Computed values

Within PET-OMat-S (machine-learned potential), NiAs-type PtSn (ε_[11$\bar{2}$0] = +1%, uniaxial) is found to have a strain-induced change in total energy of 0.524 meV atom⁻¹ and an applied uniaxial stress (σ > 0 for tension) of 0.798 GPa. Within GFN1-xTB (tight binding), Al$_4$P$_3$Sb (Cm, #8) (in the unit cell of Ga$_4$P$_3$Sb) (remark: without LO-TO splitting) is found to have an ω$_{max}$(Γ) of 363 cm-1. Within DFT (r2SCAN), GeMoSi$_7$W$_3$ (Amm2, #38) ((010)-plane biaxial strain: +1.5%) is found to have a mean atomic volume of 13.9 Å³/atom. W3MoTe8 (Pmm2) (+3% biaxial strain in the (010) plane, other dimensions held) was studied in rev-vdW-DF2, where its effective mass of electrons equals 0.58 mₑ. Within GFN1-xTB (tight binding), Ge3Si (C2/m) (-1.6% biaxial strain in the (100) plane) is found to have a strain-induced change in total energy of 5.853 meV atom⁻¹ and a mean in-plane stress σ$_∥$ (positive = tensile) of -2.500 GPa. Within optB86b-vdW, Sn5Ge3O8 (P4mm) (P4mm order with 50% unlike pairs) (remark: doubtful: it includes the strain energy of another functional's geometry) is found to have an energy relative to the Cm ordering of -2.926 meV atom⁻¹. Within PBE+D3(BJ), AsBi$_2$ClLu$_2$ (P3m1, #156) is found to have a ΔH$_f$ of -0.65 eV/atom. Within DFT (r2SCAN), AlIn$_2$P$_2$Sb (Imm2, #44) (uniaxial ε_[001] = +2%, ε$_⊥$ = 0) is found to have a hole effective mass (harmonic mean over directions) of 0.149 mₑ, a strain-induced change in total energy of 3.050 meV atom⁻¹ and an applied uniaxial stress (σ > 0 for tension) of 1.833 GPa. CdNa$_2$Pb (F$\bar{4}$3m, #216) was studied in PBE+D3(BJ), where its density of electronic states g(E) within roughly 0.2 eV on either side of the Fermi level equals 0.183 states/eV per atom. Within HSE06@PBE, La2O2Se (P-3m1) is found to have a calculated direct gap E$_g$,dir of 3.971 eV. AlGaInP$_3$ (Imm2, #44) was studied in PET-OMAD-S (machine-learned potential), where its mean atomic volume equals 21.9 Å³/atom. A freestanding sheet of carbon (-1.6% equibiaxial in-plane strain) was studied in WC (remark: doubtful), where its E$_{vac}$ − E$_F$ equals 4.14 eV. Ca3AsSb (Pmm2) (+2% biaxial strain in the (001) plane) was studied in PET-OMAD-S (machine-learned potential), where its strain-induced change in total energy equals 5.439 meV atom⁻¹ and its mean in-plane stress σ$_∥$ (positive = tensile) equals 1.215 GPa. HoFe2Sn2 (I4/mmm) was studied in DFT (PBEsol), where its ΔH$_f$ equals -0.13 eV/atom. Within DFT (PBE), GeSb$_2$Se$_2$Te$_2$ (I$\bar{4}$m2, #119) is found to have a mean atomic volume of 29.9 Å³/atom. LiNaSe (F$\bar{4}$3m, #216) ((001)-plane biaxial strain: -0.75%) was studied in PET-OMAD-S+D3(BJ) (machine-learned potential), where its mean atomic volume equals 20.7 Å³/atom.